[r²SCAN] SrRh2Ge2(001) surface [I4/mmm, #139], terminated by a half layer of Sr over Ge: surface energy σ = 1.0 J m⁻²
[r²SCAN with HSE06 band edges] Ge(SeO3)2 [P21/c], Al on Ge's site: FWHM at 300 K of the luminescence from electron capture by a centre of charge 0 = 0.67 eV
[HSE06] SrNi2Fe(PO4)3 [Imma], (010) surface, ending in half a plane of O over half a plane of SrPO2, half a plane of O and NiO2, from the bulk band edges: IP = 8.4 eV
[HSE06] SiS2(001) surface [P2_1/c, #14], terminated by 2 S over S, from the bulk band edges: IP = 7.1 eV
[HSE06] CdZnTe2 [P-4m2], Te vacancy: transition level ε(2+/0) measured from the VBM = 0.75 eV, transition level ε(2+/0) measured down from the CBM = 1.07 eV, transition level ε(0/2−) measured from the VBM = 1.75 eV, transition level ε(0/2−) measured down from the CBM = 0.07 eV
[r²SCAN with HSE06 band edges] PtP2O6 [Pmna, #53], F substituting for O, 8i site, fractional coordinates 0.11, 0.26, 0.83, growth regime where this defect forms most readily: ΔHf (EF = E_VBM + Eg/2) = 1.67 eV
[r²SCAN] PtSi(001) surface [P4/nmm, #129], terminated by Pt over Si: surface energy σ = 0.9 J m⁻²
[HSE06] ordered WSe1.5S0.5(0001) surface [P-6m2, #187], terminated by Se over W, Se, Se, W, Se and Se, from the bulk band edges: EA = 4.3 eV